| compound | space group | system | functional | remark | result |
|---|---|---|---|---|---|
| WCa3O6 | R-3, rhombohedral | at T = 600 K | r2SCAN | - | lattice thermal conductivity 3.4 W/(m K); isotopically pure lattice thermal conductivity 3.4 W/(m K); lattice thermal conductivity in 100 nm grains 2.6 W/(m K); lattice thermal diffusivity 1.2 mm²/s; isochoric heat capacity 2.78 MJ/(m³ K); heat capacity weighted anharmonic linewidth percent of frequency 4.1 |
| Ti2CN | P4/mmm, tetragonal | - | r2SCAN | - | plasma energy 5.9 eV; root mean square Fermi speed 0.65 ×10⁶ m/s; coupling weighted logarithmic mean phonon energy 40 meV; coupling weighted root mean square phonon energy 50 meV; lambda times mean square phonon energy 1200 meV²; phonon energy below which half of lambda lies 38 meV |
| BeHgS2 | Cm, monoclinic | - | r2SCAN | - | elastic constant (C46) 7.9 GPa |
| Cd2SnSiAs4 | I-42m | at 300 K | r2SCAN+rVV10 | - | cubic forces at classical thermal displacements percent of harmonic 19; four phonon percent of heat carrying phonons scattering 16; tunnelling percent of conductivity 1 |
| MgCoF4 | I41md | - | r2SCAN+U | - | mean on site force constant (Mg) 191 N/m; mean on site force constant (Co) 217 N/m; mean on site force constant (F) 122 N/m |
| tsumoite (BiTe) | - | - | r2SCAN+rVV10 | may be too low, without LO-TO splitting | highest phonon frequency 143 cm-1 |
| TiAg3Y3S8 | R-3m, rhombohedral | - | HSE06 with spin–orbit coupling | - | undoped Seebeck coefficient with scattering by density of states (900 K) 924 μV/K |
| CaMo2O4 | Pmmn | - | HSE06 | - | electronic permittivity 5.22; refractive index 2.28; birefringence 0.585; reflectance below the gap 0.153; electronic polarisability 13.1 Å³ per formula unit |
| CeSrK2Se4 | P2/m, monoclinic | - | r2SCAN+rVV10 | - | highest phonon frequency 214 cm-1; highest longitudinal phonon frequency at gamma 214 cm-1; mean phonon frequency 120 cm-1; Debye temperature of the mean phonon frequency 230 K; widest phonon gap 0 cm-1; zero point energy 22.3 meV/atom |
| In3AsSe3 | Pmn21 | - | r2SCAN+rVV10 and r2SCAN | - | elastic constant (C44) 19.1 GPa; elastic constant (C55) 23.5 GPa; elastic constant (C66) 5.5 GPa |
| MgTiRhGa | F-43m | at 300 K | r2SCAN | - | lattice thermal conductivity 9.5 W/(m K); isotopically pure lattice thermal conductivity 9.6 W/(m K); lattice thermal conductivity in 100 nm grains 7.3 W/(m K); lattice thermal diffusivity 3.7 mm²/s; isochoric heat capacity 2.53 MJ/(m³ K); heat capacity weighted anharmonic linewidth percent of frequency 1.2 |
| Zr3Li14K2O14 | Immm, orthorhombic | - | r2SCAN | - | highest phonon frequency 780 cm-1; highest longitudinal phonon frequency at gamma 760 cm-1; mean phonon frequency 391 cm-1; Debye temperature of the mean phonon frequency 749 K; widest phonon gap 0 cm-1; zero point energy 72.6 meV/atom |
| Cd3PrP3 | P63/mmc, hexagonal | - | r2SCAN | 4f levels left out | theoretical least direct gap 1.11 eV |
| rhombohedral Sb | R-3m | at 300 K | r2SCAN+rVV10 | - | frequency below which heat is carried (50%) 48 cm-1; frequency below which heat is carried (90%) 82 cm-1 |
| YNbPt2Sn2 | Pmn21 | - | r2SCAN | - | highest polar longitudinal frequency 235 cm-1 |
| YBO2Se | Cmc21 | - | r2SCAN | - | highest phonon frequency 1587 cm-1; highest longitudinal phonon frequency at gamma 1587 cm-1; mean phonon frequency 456 cm-1; Debye temperature of the mean phonon frequency 875 K; widest phonon gap 131 cm-1; zero point energy 84.9 meV/atom |